Computed values

Compound  Symmetry  Functional  Result
YF3  Pm-3m  BLYP  Poisson's ratio (Hill average) 0.324
ordered GaAs0.75P0.25  P-43m  DFT-r2SCAN  Poisson's ratio (Hill average) 0.231; Vickers hardness (empirical estimate) 7.519 GPa; longitudinal speed of sound in a polycrystal 5.324 km/s; transverse speed of sound in a polycrystal 3.149 km/s; elastic Debye temperature 370.1 K
rock-salt RbH  Fm-3m  DFT-PBEsol  Poisson's ratio (Hill average) 0.206; longitudinal speed of sound in a polycrystal 2.993 km/s; transverse speed of sound in a polycrystal 1.821 km/s; elastic Debye temperature 202.1 K
ordered Cd0.5Zn0.5In2O4  F-43m  DFT-PBE  Poisson's ratio (Hill average) 0.332; longitudinal speed of sound in a polycrystal 5.459 km/s; transverse speed of sound in a polycrystal 2.740 km/s; elastic Debye temperature 380.5 K